First-principles data

crystal  space group  case  method  remark  result
Ti4P3  I-43d  S substituting for P, 1 in 12  hybrid DFT (HSE06)  -  ΔE_sub 0.18 eV
B₃PAsSb  Cm, monoclinic  V_Sb (q = 0) center, 36-atom host supercell  HSEsol  -  calculated largest E_g near the Fermi energy 0.236 eV; calculated E_gap (HOMO-LUMO) 0.201 eV; net spin magnetisation per cell 1 μB; maximum atom-resolved spin moment 0.283 μB
SnZn₂La₅  I4/mcm, tetragonal  In_Zn center, 1 of 8 replaced  r2SCAN+D3(BJ)  -  ΔE_sub -0.75 eV
gamma AlTi  -  Co_Al center, 1 of 16 replaced  DFT (r2SCAN)  doubtful: the cells may be in different spin or electronic states, so their differences needn't come from the stated change  unit-cell parameter c 4.056 angstrom; ΔV_atom/V_atom -0.752 %
SnZnCu₂SSe₃  P1, triclinic  P_S center, 1 of 4 replaced  optB86b-vdW  doubtful: it includes the strain energy of another functional's geometry  ΔE_sub 1.19 eV
Rh₃Nb  Pm3̄m, cubic  Ta_Rh center, dopant: Ta, 3.7%  DFT (PBEsol)  -  electronic density of states near the Fermi level (within about 0.4 eV) 0.633 states/eV per atom
1T-TiTe₂  P3̄m1, trigonal  Sc_Ti center, 1 of 9 replaced  HSE06+D3(BJ)  -  electronic density of states near the Fermi level (within about 0.4 eV) 0.213 states/eV per atom
ZnGeN₂  R3m, rhombohedral  -  DFT (LDA)  doubtful: it includes the strain energy of another functional's geometry  formation energy -0.36 eV atom⁻¹
RbSrCl3  Pnma  (100) surface, 7.9 Å film  SOGGA  doubtful: it includes the strain energy of another functional's geometry  E_surf 0.25 J m-2
Y2Sc2GaN5  R-3m  neutral Y vacancy, 30-atom cell  DFT (r2SCAN)  -  average outward breathing displacement of the defect's nearest neighbours 0.161 angstrom; maximum change in position of a host atom 0.170 angstrom
AgNCO  P2₁/m, monoclinic  Cd_Ag center, 1 of 8 replaced  HSE06+D3(BJ)  doubtful: it includes the strain energy of another functional's geometry  ΔE_sub 0.75 eV
Cr₂Ti₂C₃N  R3̄m, rhombohedral  -  DFT (PBEsol)  without LO-TO splitting  highest Γ-point phonon frequency 715 cm-1